sanmartinite (zinc tungstate) | strained cells' stresses (r2SCAN) | P-wave modulus M as provided to AMSET: 235 GPa